{"formula": "Nd₂CoS₂O₁₄Te₂", "sg": "P1̄, no. 2", "xc": "hybrid DFT (HSE06)", "remark": "4f levels left out", "calculated E_gap [eV]": 4.65}
{"formula": "MgV6O15", "sg": "P1", "xc": "hybrid DFT (HSE06)", "calculated E_gap [eV]": 0.00}
{"formula": "BeK₂Po₂", "sg": "Ibam, no. 72", "xc": "hybrid DFT (HSE06)", "calculated E_gap [eV]": 2.47}
{"formula": "MnSr₂KBr₈", "sg": "P2/m, no. 10", "xc": "r2SCAN+U+rVV10", "calculated E_gap [eV]": 0.42}
{"formula": "ThCe₂Li₃Se₆", "sg": "C2/m, no. 12", "xc": "DFT (r2SCAN)", "calculated E_gap [eV]": 0.00}
{"formula": "MnCe₂O₂S₂", "sg": "C2/m, no. 12", "xc": "hybrid DFT (HSE06)", "calculated E_gap [eV]": 2.70}
{"formula": "PuMgKBr₆", "sg": "P3̄1c, no. 163", "xc": "hybrid DFT (HSE06)", "calculated E_gap [eV]": 3.41}
{"formula": "C₈H₁₀Cl₃PTi", "sg": "P1̄, no. 2", "xc": "hybrid DFT (HSE06)", "calculated E_gap [eV]": 3.16}
{"formula": "GaInSeS₂", "sg": "Cmc2₁, no. 36", "xc": "GW (G0W0 from r2SCAN)", "calculated E_gap [eV]": 2.65}
{"formula": "Cs2BaThS4", "sg": "P2/m", "xc": "hybrid DFT (HSE06)", "calculated E_gap [eV]": 3.00}
{"formula": "VNbO₄", "sg": "I4₁/a, no. 88", "xc": "hybrid DFT (HSE06)", "calculated E_gap [eV]": 2.49}
{"formula": "FeRu6Al5", "sg": "Immm", "xc": "DFT (r2SCAN)", "calculated E_gap [eV]": 0.00}
{"formula": "VO₂F", "sg": "Pbcm, no. 57", "xc": "r2SCAN+rVV10", "calculated E_gap [eV]": 3.14}
{"formula": "ReLi₃H₈", "sg": "I4̄2m, no. 121", "xc": "hybrid DFT (HSE06)", "calculated E_gap [eV]": 3.94}
{"formula": "Al₂NiO₄", "sg": "Cm, no. 8", "experiment": "Al2NiO4 (spinel, Fd-3m): optical gap = 3.34 eV (ceramic, 298 K, direct-transition plot, UV-Vis absorption)", "xc": "hybrid DFT (HSE06)", "calculated E_gap [eV]": 3.99}
{"formula": "Sn₂Cd₂RbCs₃", "sg": "Pm, no. 6", "xc": "hybrid DFT (HSE06)", "calculated E_gap [eV]": 0.65}
{"formula": "C₁₄H₁₈N₁₂O₈Zn", "sg": "P1̄, no. 2", "xc": "r2SCAN+rVV10", "calculated E_gap [eV]": 2.88}
{"formula": "TaMnO₄", "sg": "C2/m, no. 12", "xc": "hybrid DFT (HSE06)", "calculated E_gap [eV]": 2.85}
{"formula": "Cs3Bi2PuS6", "sg": "C2/m", "xc": "hybrid DFT (HSE06)", "calculated E_gap [eV]": 2.39}
{"formula": "SrTiSiO5", "sg": "C2/c", "xc": "hybrid DFT (HSE06)", "calculated E_gap [eV]": 4.52}
{"formula": "Al₃YC₃", "sg": "P6₃/mmc, no. 194", "xc": "GW (G0W0 from HSE06)", "calculated E_gap [eV]": 0.91}
{"formula": "Pb₃Ba₂O₈", "sg": "C2/m, no. 12", "xc": "DFT (r2SCAN)", "calculated E_gap [eV]": 1.56}
{"formula": "TaLa₄N₅", "sg": "I4, no. 79", "xc": "hybrid DFT (HSE06)", "calculated E_gap [eV]": 0.00}
{"formula": "Be₂ZnKF₈", "sg": "R3̄, no. 148", "xc": "DFT (r2SCAN)", "calculated E_gap [eV]": 0.00}